r2SCAN run on Sr3Mg3Ga8 [Immm] finished: shear elastic modulus = 37.4 GPa, E = 89.8 GPa, Poisson's ratio ν = 0.20, volumetric mass density = 4.80 g/cm³, bulk modulus of elasticity = 49.7 GPa, universal elastic anisotropy (A_U) = 0.35
r2SCAN run on CsCl-type IrAl finished: shear elastic modulus = 131 GPa, E = 335 GPa, Poisson's ratio ν = 0.28, volumetric mass density = 13.6 g/cm³, bulk modulus of elasticity = 252 GPa, universal elastic anisotropy (A_U) = 0.06 [experiment: density = 13.709 g/cm³ (X-ray)]
r2SCAN run on TmPtAl [Pnma] finished: shear elastic modulus = 43.1 GPa, E = 116 GPa, Poisson's ratio ν = 0.35, volumetric mass density = 11.4 g/cm³, bulk modulus of elasticity = 128 GPa, universal elastic anisotropy (A_U) = 0.85
r2SCAN+rVV10 run on WMoSe4 [P-3m1] finished: shear elastic modulus = 36.5 GPa, E = 88.5 GPa, Poisson's ratio ν = 0.21, volumetric mass density = 7.98 g/cm³, bulk modulus of elasticity = 38.9 GPa, universal elastic anisotropy (A_U) = 4.2
r2SCAN run on Pd5Pt [C2/m] finished: shear elastic modulus = 61.4 GPa, E = 167 GPa, Poisson's ratio ν = 0.36, volumetric mass density = 13.4 g/cm³, bulk modulus of elasticity = 197 GPa, universal elastic anisotropy (A_U) = 0.74
r2SCAN run on Hf2MnCo [P4/mmm] finished: shear elastic modulus = 80.0 GPa, E = 207 GPa, Poisson's ratio ν = 0.29, volumetric mass density = 12.6 g/cm³, bulk modulus of elasticity = 165 GPa, universal elastic anisotropy (A_U) = 0.26
r2SCAN run on Ta2IrPd [P4/mmm] finished: shear elastic modulus = 102 GPa, E = 269 GPa, Poisson's ratio ν = 0.32, volumetric mass density = 17.2 g/cm³, bulk modulus of elasticity = 251 GPa, universal elastic anisotropy (A_U) = 1.5
r2SCAN run on Mn2Ir [Cmcm] finished: shear elastic modulus = 101 GPa, E = 250 GPa, Poisson's ratio ν = 0.23, volumetric mass density = 12.1 g/cm³, bulk modulus of elasticity = 157 GPa, universal elastic anisotropy (A_U) = 0.76
r2SCAN run on Mo2MnGaN [P4/mmm] finished: shear elastic modulus = 97.9 GPa, E = 254 GPa, Poisson's ratio ν = 0.30, volumetric mass density = 8.41 g/cm³, bulk modulus of elasticity = 207 GPa, universal elastic anisotropy (A_U) = 0.70
r2SCAN run on Sr2Pb2HoCu3O8 [P21/c] finished: shear elastic modulus = 45.9 GPa, E = 120 GPa, Poisson's ratio ν = 0.31, volumetric mass density = 7.81 g/cm³, bulk modulus of elasticity = 103 GPa, universal elastic anisotropy (A_U) = 1.0
r2SCAN+rVV10 run on CaAgSb [P63mc] finished: shear elastic modulus = 33.6 GPa, E = 84.6 GPa, Poisson's ratio ν = 0.26, volumetric mass density = 6.08 g/cm³, bulk modulus of elasticity = 56.1 GPa, universal elastic anisotropy (A_U) = 0.21
r2SCAN+U run on hexagonal TlNiF3 [P63/mmc] finished: shear elastic modulus = 31.2 GPa, E = 82.2 GPa, Poisson's ratio ν = 0.32, volumetric mass density = 7.49 g/cm³, bulk modulus of elasticity = 74.5 GPa, universal elastic anisotropy (A_U) = 0.03
r2SCAN run on MgBe2As2 [P-3m1] finished: shear elastic modulus = 52.5 GPa, E = 130 GPa, Poisson's ratio ν = 0.24, volumetric mass density = 4.02 g/cm³, bulk modulus of elasticity = 81.8 GPa, universal elastic anisotropy (A_U) = 0.63
r2SCAN+rVV10 run on C14H12N4PbS2 [Pc] finished: shear elastic modulus = 7.8 GPa, E = 19.6 GPa, Poisson's ratio ν = 0.26, volumetric mass density = 2.16 g/cm³, bulk modulus of elasticity = 11.8 GPa, universal elastic anisotropy (A_U) = 3.1
r2SCAN run on Ta2Ru2SbAs [Pm] finished: shear elastic modulus = 75.2 GPa, E = 200 GPa, Poisson's ratio ν = 0.33, volumetric mass density = 11.4 g/cm³, bulk modulus of elasticity = 198 GPa, universal elastic anisotropy (A_U) = 0.05
r2SCAN+rVV10 run on Mo2TeSe3 [P-6m2] finished: shear elastic modulus = 33.6 GPa, E = 81.6 GPa, Poisson's ratio ν = 0.21, volumetric mass density = 7.06 g/cm³, bulk modulus of elasticity = 37.4 GPa, universal elastic anisotropy (A_U) = 3.4